Computed values

| Crystal | Case | Theory | Remark | Result |
|---|---|---|---|---|
| tetragonal (P42/nmc) HfO2 with Al on 6.25% of the cation sites, Ti on 3.12% of the cation sites and compensating vacancies on 1.56% of the O sites | stress-free, one quasi-random Hf29Al2TiO63 cell | r2SCAN+rVV10 | the tetragonal cell is distorted, and is tetragonal only on average | ECN(Al) 4.1; average length of bonds to Al 1.795 Å; ECN(Hf) 6.6; average length of bonds to Hf 2.129 Å; ECN(Ti) 5.1; average length of bonds to Ti 1.922 Å |
| aluminum-doped Hf0.5Zr0.5O2 in the polar Pca2_1 phase, Al on 6.25% of cation sites with compensating V_O on 1.56% of O sites | (001) thin film under 0% biaxial strain, one quasirandom Hf15Zr15Al2O63 supercell | r2SCAN+rVV10 | - | ECN(Al) 5.0; average length of bonds to Al 1.901 Å; ECN(Hf) 6.6; average length of bonds to Hf 2.126 Å; ECN(Zr) 6.5; average length of bonds to Zr 2.135 Å |